1. YSc2InN4 [C2/m]: SevenNet-0 (machine-learned potential) bulk modulus K 169 GPa
2. Fe4CoAl [P4/mmm]: EAM (force field) (remark: doubtful: it relaxed to a cell whose proportions differ from the given one's by over 8%) bulk modulus K 155 GPa
3. CaScZnGa [F-43m]: PET-OMat-S (machine-learned potential) bulk modulus K 52 GPa
4. Ta5CN4 [P-6m2]: HISS bulk modulus K 375 GPa